First-principles data

InGaZnO4 in the amorphous state, Ga atom (bonded to 5 O; 2.91 Å from the defect) at an O vacancy holding two H (charge +2; as one H on metal and a hydroxyl; the missing O was bonded to 2 In and 1 Zn; nearest metals In at 2.0 Å, In at 2.3 Å, Zn at 2.7 Å, Ga at 3.4 Å and Ga at 3.6 Å) / HSE06 on r²SCAN geometries (remark: such values missed their lab check; a learned potential made the glass; the structure isn't a minimum in HSE06) / quadrupole coupling C_Q of ⁷¹Ga: 7.7 MHz